First-principles data

crystal	symmetry	case	theory	work function [eV]
La4Sc	I4/mmm	(101) surface, 10.7 Å film	hybrid DFT (HSE06)	2.90
La2Pd2Sn	P4/mbm	(100) surface, 7.8 Å film	TM	2.75
Fe2MgSc3 (1 1 0) surface	P4/mmm	8.8 Å thick film	DFT (r2SCAN)	3.59
PtSi2Zr (0 0 1) surface	Cmcm	5.9 Å thick film	r2SCAN+SOC	4.32
Hf2FeCu	Fm-3m	(110) surface, 4.5 Å film	DFT (r2SCAN)	3.95
Fe2CoNi4	R3m	(11-20) surface, 4.9 Å film	DFT-PBEsol	4.46
ZrTa2NbN4	P4mm	(110) surface, 11.0 Å film	TM	2.75
Sc5Bi	Cmmm	(010) surface, 7.0 Å film	DFT-PBEsol	3.55